First-principles data

Formula  Space group  Functional  Remark  Formation energy per atom [eV/atom]
CaPdO3  Cmcm  DFT-LDA  doubtful: it includes the strain energy of another functional's geometry  -1.86
trigonal Zn2Rh3Sb  P-3m1  DFT (PBEsol)  -  -0.44
tetragonal GaTlCu2S4  I-4  MACE-MPA-0 (machine-learned potential)  -  -0.41
Hf2ZrPd3Zn6  Imm2  vdW-DF-cx  doubtful: it includes the strain energy of another functional's geometry  -0.44
GaNbO4  I-4m2  SCAN+rVV10  -  -2.58
ZnHgIn2F10  P-1  SG4  doubtful: it includes the strain energy of another functional's geometry  -2.09
monoclinic MoWTeSe3  Pm  rVV10  -  -0.40
orthorhombic BiCuTe  Pmn2_1  r2SCAN+rVV10  -  -0.01
rhombohedral Sn2Si3Ge5  R3m  DFT-LDA  doubtful: it includes the strain energy of another functional's geometry  0.08
trigonal W2Ta2CN3  P3m1  r2SCAN meta-GGA  -  -0.71
tetragonal GaPd5Y  P4/mmm  PET-OMAD-S (machine-learned potential)  -  -0.71
tetragonal Pd2ScLa  P4/mmm  DFT (PBEsol)  -  -0.77
Mo3W3Pt2  R32  OFR2  -  -0.04
tetragonal Ga2Sr3O6  I4/mmm  r2SCAN+rVV10  -  -2.72
In3GaAs3Sb  R3m  PET-OMat-S (machine-learned potential)  -  -0.22
rhombohedral PbSn6Si3  R3m  HSE06 hybrid DFT  -  0.23
MgLa2  C2/c  HSE06 hybrid DFT  doubtful: it includes the strain energy of another functional's geometry  -0.03
rhombohedral AlSc2Na3Sb3H3  R3  r2SCAN+SOC  -  -0.45
Hf2VAu  P4/mmm  SevenNet-0 (machine-learned potential)  -  -0.31
orthorhombic SnTi2O6  Ima2  MACE-MPA-0 (machine-learned potential)  -  -2.61
trigonal Ga2YSi2  P-3m1  PET-OMat-S (machine-learned potential)  -  -0.31
NbAsP  C2/m  N12  -  -0.74
trigonal SnZrScN  P-3m1  r2SCAN meta-GGA  -  -1.33
monoclinic AsPTe3  P2/m  PET-MAD-S 1.6+D3(BJ) (machine-learned potential)  -  0.08